DFT results

compound; method; remark; adsorption energy from the free atom (negative if bound) [eV]
individual Bi atom on the (110) surface of Al; r²SCAN+rVV10; this method missed its lab check on metal adatoms; -3.326